First-principles data

When SiH3(NEt2) adsorbed on bare C54-TiSi2(001) (associative (non-dissociative) adsorption at 0.64 nm⁻²) is calculated with rev-vdW-DF2 (remark: the thin slab distorts; the surface is metastable, as it has a lower form; a bond of the surface opens), the shortest interfacial N-Ti bond, adsorbate N to substrate Ti is 2.16 Å.
When NH3 adsorbed on hydroxylated anatase TiO2(001), with 4.7 terminal OH per nm² (coverage 0.78 per nm², intact) is calculated with r²SCAN+rVV10 (remark: the real surface's reconstruction is left out; at best metastable, as a reacted form is lower in r2SCAN+rVV10), the shortest interfacial N-Ti bond, adsorbate N to substrate Ti is 2.27 Å and the maximum change in N–H bond length upon adsorption is 0.003 Å.
We ran rev-vdW-DF2 on NH2 on the TiN(111) surface with a full monolayer of O substituting for the next N layer (associative (non-dissociative) adsorption at 1.08 nm⁻²) (remark: an idealized termination; a bond of the surface opens) and found that its shortest interfacial N-Ti bond, adsorbate N to substrate Ti is 1.88 Å.
When NH3 on the clean TiO2-terminated tetragonal SrTiO3(001) surface (associative (non-dissociative) adsorption at 0.83 nm⁻²) is calculated with r²SCAN+rVV10 (remark: the real surface's reconstruction is left out), the shortest interfacial N-Ti bond, adsorbate N to substrate Ti is 2.21 Å and the maximum change in N–H bond length upon adsorption is 0.001 Å.